wurtzite AlN (space group P6₃mc), Na substituting for Al, charge 0, spin 1, about Cs symmetry, nucleus: N with 4 Al at 1.87 to 1.90 Å, 2.85 Å from the atom with the most spin, mean of 2 alike; r2SCAN on HSE06 geometries (remark: in a test radical the isotropic part was over 25% off the all-electron value); isotropic part of the nitrogen-14 hyperfine tensor 2.31 MHz; nitrogen-14 anisotropic hyperfine parameter (A∥ − a)/2 1.60 MHz
wurtzite GaN (space group P63mc), Sc on Ga's site next to interstitial N, charge +1, spin 1, about Cs symmetry, nucleus: N with 1 N at 1.26 Å, 2 Ga at 1.98 Å and 1 Sc at 2.59 Å, part of the defect, 1.26 Å from the atom with the most spin; HSE; isotropic part of the nitrogen-14 hyperfine tensor 11.2 MHz; nitrogen-14 anisotropic hyperfine parameter (A∥ − a)/2 10.3 MHz; ¹⁴N nuclear quadrupole coupling constant 0.62 MHz; electric field gradient asymmetry parameter 0.25; integrated spin magnetization in the atom's Voronoi volume 0.731 electrons; atomic s spin population ρ_s (PAW sphere) 0.016 electrons